Pd$_2$Te$_2$SeS (P2$_1$, #4) | DFT (LDA) (remark: doubtful: it includes the strain energy of another functional's geometry) | E$_{form}$ -0.19 eV per atom
Zr$_2$V$_3$Ir (R$\bar{3}$m, #166), substitutional Mn on the vanadium site, 1 in 12 | DFT-HSE06 | ΔE$_{sub}$ 2.09 eV
Zr$_4$InGeN$_2$ (P$\bar{6}$m2, #187), neutral missing N atom, 32-atom cell | BEEF-vdW | DOS near E$_F$ (about ±0.4 eV) 0.517 states/eV per atom
UIrSn (P$\bar{6}$2m, #189) | DFT-PBEsol | unit-cell parameter a 7.258 angstrom | lattice constant c 4.025 angstrom; vs expt.: a = 7.375, c = 4.01 Å (Fe2P type, X-ray diffraction)
TiRuO$_3$ (R$\bar{3}$, #148), neutral missing Ti atom, 40-atom cell | DFT-HSE06 | theoretical maximum bandgap in the neighbourhood of the Fermi energy 0.476 eV | theoretical energy gap between occupied and unoccupied states 0.476 eV | total magnetic moment per cell 4 μB | largest on-site spin moment 0.792 μB
Cs3KS2 (P-4m2), neutral K vacancy, 24-atom cell | DFT-HSE06 (remark: doubtful: the k-mesh, or the interpolation on it, may be too coarse) | theoretical maximum bandgap in the neighbourhood of the Fermi energy 2.580 eV
TaMoN(101) (P4/nmm, #129), 11.4 Å film | DFT-PBEsol (remark: doubtful) | DOS near E$_F$ (about ±0.2 eV) 0.515 states/eV per atom
Si$_4$C (C2, #5), substitutional B on the C site, 1 in 8 | DFT-HSE06 | theoretical maximum bandgap in the neighbourhood of the Fermi energy 0.855 eV | theoretical energy gap between occupied and unoccupied states 0.000 eV; vs expt.: Si0.8C0.2 (alloy, amorphous): band gap = 2.0 eV (film, plasma-deposited from SiH4 and C2H4)